Calculations on the Sb<sub>Sn</sub> defect (site 2 of 2) in SnGe<sub>2</sub> (space group P3m1) (substituted fraction x = 1/8) with DFT-PBE yield an electronic density of states near the Fermi level (within about 0.4 eV) of 0.146 states/eV per atom.

Calculations on a (11-20)-oriented surface of Zn<sub>2</sub>STe (space group R3m) (film thickness 6.1 Å) with SevenNet-0 (machine-learned potential) yield a surface formation energy of 0.2 J/m^2.

Calculations on the Na<sub>Mg</sub> defect in Mg<sub>2</sub>OsH<sub>6</sub> (space group Fm-3m) (substituted fraction x = 1/16) with DFT-r2SCAN yield a total magnetic moment per cell of 1 μB and a maximum spin magnetic moment on a single atom of 0.201 μB.

With DFT-r2SCAN, we obtain for Ge<sub>3</sub>Si<sub>3</sub>N<sub>8</sub> (space group P-6) a theoretical width of the largest electronic gap close to E<sub>F</sub> of 3.465 eV and a theoretical E<sub>gap</sub> (HOMO-LUMO) of 3.465 eV.

Calculations on a (010)-oriented surface of orthorhombic CaF<sub>2</sub> (film thickness 3.6 Å) with DFT-PBE yield an ionization energy of 9.1 eV. As measured, CaF2 (Fm-3m) has an ionisation energy of 11.96 eV (printed as work function, Fermi energy plus half the gap).

Calculations on the In<sub>Ga</sub><sup>×</sup> defect in CuPt-type InGaAs<sub>2</sub> (28-atom cell, chemical potentials of the pure elements) with DFT (LDA) (remark: doubtful: it includes the strain energy of another functional's geometry) yield an E<sub>f</sub> of 0.0 eV.

Calculations on BiSb3Se6 (space group Cm) with DFT-HSE06 (remark: doubtful: the step to a band edge, which was taken from another method's bands, may not hold here) yield a theoretical energy band gap of 0.0 eV.

Calculations on the (11-20) surface of GaAl2Sb3 (space group P3m1) (4.3 Å film) with DFT-PBEsol yield an ionization energy of 5.0 eV.